Simulation summary

At the PBEsol level, RuPS (1 0 0) (P21/c) (16.0 Å film) shows a CBM depth below vacuum of 4.8 eV.
At the r2SCAN+D3(BJ) level, a sheet of SnZnS2 (Cm) (3 layers) (remark: doubtful) shows a CBM depth below vacuum of 4.1 eV.